First-principles data

Within DFT (r2SCAN), am-InGaZnO₄ (defect-free) (remark: such values missed their lab check; a learned potential made the glass) is found to have a mean size of the quadrupole coupling C_Q of ⁶⁷Zn (highest of 8 quenched samples) of 24.1 MHz, a scatter (1σ) of the mean size of the quadrupole coupling C_Q of ⁶⁷Zn (over 8 quenched samples) of 1.5 MHz, a mean size of the quadrupole coupling C_Q of ⁷¹Ga (mean over 8 quenched samples) of 16.1 MHz, a mean size of the quadrupole coupling C_Q of ⁷¹Ga (lowest of 8 quenched samples) of 14.4 MHz, a mean size of the quadrupole coupling C_Q of ⁷¹Ga (highest of 8 quenched samples) of 17.9 MHz and a scatter (1σ) of the mean size of the quadrupole coupling C_Q of ⁷¹Ga (over 8 quenched samples) of 1.1 MHz.